Calculated properties

[PBE0-D3(BJ)] gas-phase reaction WCp2H2 + H2O → WCpH2(OH) + CpH: modulus of the imaginary harmonic frequency of the transition structure = 1289 cm^-1, d_TS(O-H), breaking bond = 1.253 Å, d_TS(W-C), breaking bond = 3.001 Å, TS C-H bond distance (bond being made) = 1.362 Å, TS W-O bond distance (bond being made) = 2.100 Å
[HSE06] wurtzite AlN alloyed with Ca and Ti at 25% and 25% of the cation sites, respectively, relaxed lattice parameters and positions (zero stress), one Al24Ca12Ti12N48 SQS, no configurational averaging (remark: this method missed its lab check): calculated E_g (counting any defect levels) = 2.60 eV
[transition-state theory on r2SCAN-D4//PBE0-D3(BJ)] gas-phase reaction ZnH(nPr) → ZnH2 + propene (remark: not checked against measurements): log10 k∞ (s⁻¹) at 200 °C = -4.7, log10 k∞ (s⁻¹) at 300 °C = -1.5, log10 k∞ (s⁻¹) at 400 °C = 0.7
[scalar-relativistic ωB97M-V] free pair of neutral germanium and lutetium atoms, head-on approach along the lowest potential curve found, at the stated c.m. energy (remark: not checked against measurements): apsis of the collision at 1 eV = 2.003 Å, apsis of the collision at 3 eV = 1.869 Å, apsis of the collision at 10 eV = 1.641 Å, apsis of the collision at 30 eV = 1.396 Å, apsis of the collision at 100 eV = 1.123 Å, apsis of the collision at 300 eV = 0.884 Å
[B2GP-PLYP-D3(BJ)//ωB97X-D3(BJ)] the gas-phase dissociative electron attachment e⁻ + InMe(SMe) → In(SMe) + CH3⁻ (remark: not checked against measurements): thermochemical threshold at 0 K = 0.82 eV
[r2SCAN+rVV10] monoclinic As2Se3 [P21/c], Al on As's site, on the 4e site with 3 Se neighbours at a mean 2.42 Å: closest aluminum–selenium distance, charge state 0 = 2.36 Å, off-center distance of the Al dopant, charge state 0 = 0.52 Å, closest aluminum–selenium distance, charge state -2 = 2.37 Å, off-center distance of the Al dopant, charge state -2 = 0.25 Å
[optB88-vdW//rev-vdW-DF2] the reaction H2* + Cl* → HCl* + H* on Si-terminated TaSi2(10-12) (remark: not checked against measurements): energy change of the surface reaction, each species adsorbed on its own = 0.83 eV
[ωB97M-V//ωB97X-D3(BJ)] gaseous IrFCl, name: chlorofluoroiridium: ground state multiplicity M = 4
[r²SCAN] a-InGaZnO (In:Ga:Zn = 2:1:1), O atom (bonded to 3 In and 1 Zn; 3.44 Å from the defect) at an O vacancy (charge 0; the missing O was bonded to 2 In, 1 Ga and 1 Zn; nearest metals Zn at 1.4 Å, In at 2.3 Å, In at 2.4 Å, Ga at 2.4 Å and Zn at 3.5 Å) (remark: such values missed their lab check; a learned potential made the glass; it may ionize in a larger cell): ¹⁷O C_Q = 2.19 MHz, electric field gradient asymmetry parameter = 0.18
[r2SCAN-D4//ωB97X-D3(BJ)] the gas-phase dissociative electron attachment e⁻ + Si(NHSiMe3) → Si⁻ + NHSiMe3 (remark: not checked against measurements): thermochemical threshold at 0 K = 2.96 eV
[ωB97M-V//ωB97X-D3(BJ)] Cl⁺ elimination from RuCl2(OH)⁺ in vacuum to yield RuCl(OH) (remark: not checked against measurements): fragmentation energy at 0 K = 6.29 eV
[optB88-vdW//rev-vdW-DF2] elementary step *CH2OH → *HCHO + *H on tetragonal-phase MoSi2(110) with mixed Mo/Si termination (remark: the same calculation in rev-vdW-DF2 missed its lab check): forward activation barrier from the adsorbed reactant = 0.76 eV
[r2SCAN+rVV10//rev-vdW-DF2] elementary step NH3* + * → NH2* + H* on CoSi2(111) with Si termination (remark: not checked against measurements): energy change of the surface reaction, each species adsorbed on its own = -0.49 eV
[transition-state theory on ωB97M-V//r2SCAN+rVV10] amorphous Al2O3 surface with an OH density of 7.2 nm⁻², dicarbonyl(methylcyclopentadienyl)(nitrosyl)molybdenum adsorbed on a full inhibitor layer of (dimethylamino)trimethylsilane (bound by SiMe3(NMe2) + H* → SiC3H9* + C2H7N; 2.7 per nm²), 1.11 nm² supercell, gas pressure 10 Pa (remark: not checked against measurements; one patch of a glass that a learned potential made; the slab has a lower form; with estimated vibrations): log₁₀ of the equilibrium fractional surface coverage of the undissociated molecule at 250 °C, reactions excluded = -6.6
[r2SCAN on HSE06 geometries] 4H-silicon carbide, defect pair of silicon-site boron and interstitial carbon, 4H polytype, charge 0, spin 1/2, on the hexagonal site of Si, about Cs symmetry, nucleus: C with 1 B at 1.46 Å and 2 C at 1.52 Å, part of the defect and with the most spin (remark: in a test radical the isotropic part was over 25% off the all-electron value): isotropic HFCC for ¹³C = 138 MHz, ¹³C anisotropic hyperfine parameter b (A∥ = a + 2b) = 63.8 MHz
[LAK on r2SCAN geometries] amorphous Ga-Zn mixed oxide with a molar Ga-to-Zn ratio of 5:1, Ga atom (neighbours O at 1.85, 1.87, 1.93 and 1.96 Å; nearest metal Ga at 2.85 Å; 2.28 Å from the defect) at an O vacancy holding one H (charge 0; as H on metal; the missing O was bonded to 3 Ga; nearest metals Ga at 1.7 Å, Ga at 2.2 Å, Ga at 2.3 Å, Zn at 3.2 Å and Ga at 3.5 Å) (remark: a learned potential made the glass; this form is never the stable one in HSE06): s-channel spin population in the atom's projector augmented-wave sphere = 0.014 electrons, p-orbital spin population in the atom's PAW sphere = 0.021 electrons, d-projected spin population within the atomic PAW sphere = 0.012 electrons
[transition-state theory on optB88-vdW//r2SCAN+rVV10 (no better than guessing on published processes)] bare W(110) versus amorphous SiO2 with 4.1 OH per nm², initial uptake of dichlorobis(cyclopentadienyl)hafnium after the inhibitor bis(dimethylamino)dimethylsilane (100 Pa; a full layer wherever it stays), precursor at 10 Pa (remark: r2SCAN+rVV10 missed its lab check on sticking probabilities; first steps on ideal surfaces, not a film's selectivity; one patch of a glass that a learned potential made; the reference surface relaxed to a lower form; the slab has a lower form; this approach missed its lab check on selectivity; uptake on SiO2 may be too high; uptake on W(110) may be too high): lg of the substrate-to-substrate uptake rate ratio, W(110) divided by SiO2, T = 150 °C = -1.1, lg of the substrate-to-substrate uptake rate ratio, W(110) divided by SiO2, T = 250 °C = -0.6, lg of the substrate-to-substrate uptake rate ratio, W(110) divided by SiO2, T = 350 °C = -0.3
[r²SCAN] cubic Y2O3 [Ia-3], interstitial O next to interstitial O, charge -2 (remark: such values missed their lab check): initial-state O 1s BE shift vs. pristine bulk (one atom, 4.7 Å from defect center) = -0.73 eV, O 1s binding energy shift from the defect-free crystal in the initial-state approximation, for one atom 4.9 Å from the defect centre (lower value of 2 site types at this distance) = -0.83 eV, initial-state O 1s core-level binding energy shift relative to the pristine crystal for an atom 4.9 Å from the defect center (higher value of 2 inequivalent site types at that distance) = -0.74 eV
[scalar-relativistic r2SCAN] an isolated pair of neutral Mn and Kr atoms, lowest electronic state found, classical scattering by the repulsive part of the potential, Kr striking Mn at rest, by laboratory energy (remark: not checked against measurements): nuclear stopping cross section per target atom at a projectile energy of 253 eV = 477 eV Å², nuclear stopping cross section per target atom at a projectile energy of 758 eV = 875 eV Å², nuclear stopping cross section per target atom at a projectile energy of 2525 eV = 1550 eV Å², nuclear stopping cross section per target atom at a projectile energy of 7576 eV = 2310 eV Å²
[r2SCAN-D4//ωB97X-D3(BJ)] gas-phase ion-pair dissociation e⁻ + WFCl5 → WCl5⁺ + F⁻ + e⁻ (remark: not checked against measurements): thermochemical threshold at 0 K = 9.19 eV
[DD-PBE0 on HSE06 geometries] β-silicon nitride, defect pair of nitrogen-site carbon and a missing nitrogen atom, charge +1, spin 1/2, on the N site with 3 Si at a mean 1.74 Å and the N site with 3 Si at a mean 1.74 Å, about C1 symmetry, nucleus: Si with 2 N at 1.74 Å and 1 C at 1.85 Å, 1.85 Å from the atom with the most spin (remark: this charge is never the stable one; the isotropic part lacks core polarization): A_iso(²⁹Si) = 34.2 MHz, axial spin-dipolar term b of the ²⁹Si A-tensor (A∥ = a_iso + 2b) = 1.16 MHz
[r2SCAN on r2SCAN+rVV10 geometries] adsorbate-free Ru(0001), O atom (bonded to H and C, and to Ru of the surface) of intact adsorbed MeOH, areal coverage of 0.99 per square nanometer: O Bader charge (ground state) = -1.18 e, q_Bader(O) with the core hole (hole charge included) = -1.11 e, ΔN_Bader of the adsorbate (core-hole state minus ground state, overestimates charge transfer) = 0.47
[RPBE on r2SCAN geometries] VN [P-6m2], Cu on N's site, rich limits set by the pure elements or spontaneous vacancies, ignoring other compounds (remark: not checked against measurements): defect formation energy of dissolved Cu, V-rich chemical potentials, bulk Cu reference = 5.94 eV, defect formation energy of dissolved Cu, N-rich chemical potentials, bulk Cu reference = 7.88 eV
[r2SCAN+rVV10] phosphosilicate glass (PSG) with P:Si = 1:8 (Si32P4O74 model), one HCl molecule, in the ring of 9 Si, 1 P and 10 O forming one cell's limiting constriction, whose centre lies 2.23 Å from the nearest atom of the undistorted network, shortest contact 2.14 Å for H···O (remark: not checked against measurements; the glass is a bond-switching model; for the intact gas, which may also react with the glass): E_TS − E_gas for permeation (TS: highest point of the easiest path through the glass, gas: free-gas reference state) = 0.96 eV, migration barrier from the lowest-energy site to the highest saddle point on the most favorable path through the glass = 1.35 eV, zero-point energy (ZPE) correction to the energy barrier for permeation = 0.08 eV
[TASK on r2SCAN geometries] bulk SiGe (F-43m) in which 3.12% of the silicon sites are occupied by lead (impurity density 7.3×10²⁰ cm⁻³), ordered alloy, neutral dopants in a periodic supercell, undoped r2SCAN lattice parameters, without SOC (remark: not checked against measurements): L-valley offset from the conduction band edge in the undoped material = 0.541 eV, doping-induced shift of the L valley relative to the conduction band edge = 0.001 eV
[r2SCAN-D4//ωB97X-D3(BJ)] gaseous NiBr, name: nickel monobromide (remark: not checked against measurements; the double hybrid and the other functionals disagree): vertical electron affinity EA_v = 1.61 eV
[r²SCAN] Y3Rh3Ga8 [#71], r2SCAN-relaxed structure, a < b < c: Sharvin conductance per unit area through the (111) plane = 0.381 ×10¹⁵ S/m²
[r2SCAN+rVV10] Sc-substituted wurtzite GaN (16.7% of all cation sites) with neighboring c-plane cation layers filled one by one, relaxed lattice, Ga40Sc8N48 simulation cell (remark: not checked against measurements): c-axis longitudinal acoustic velocity with piezoelectric stiffening = 7.85 km/s
[r2SCAN with semicore states] a-InGaZnO (In:Ga:Zn = 2:2:1), Zn atom (bonded to 4 O at 1.91 to 2.12 Å), quenched structure 3, no defects (remark: such values missed their lab check; a learned potential made the glass): ⁶⁷Zn quadrupolar coupling constant C_Q = 21.8 MHz
[ωB97M-V//ωB97X-D3(BJ)] gas-phase dissociative electron attachment e⁻ + SeH(OEt) → SeH⁻ + OEt (remark: not checked against measurements; a structure keeps a stray imaginary mode): thermochemical threshold at 0 K = -0.01 eV
[ωB97X-D3(BJ)] gaseous SbEt⁺, doublet, cation of: ethylantimony: Hirshfeld charge of the antimony atom = 0.86 e, Hirshfeld (stockholder) charge of the coordinated ethyl group = 0.14 e, Hirshfeld ρ_s(Sb) = 0.93, Hirshfeld spin on the Et ligand = 0.07
[r2SCAN + T-matrix and Boltzmann transport] gallium phosphide (GaP), gallium-site titanium, q = +1, no scattering by free electrons or holes (remark: this method missed its lab check on dopants that give free carriers; the defect's scattering is probably a little low): defect concentration at which κ_latt(300 K) is 10% below its defect-free value = 6.6e+18 cm^-3, defect concentration at which κ_latt(300 K) is 50% below its defect-free value = 9e+19 cm^-3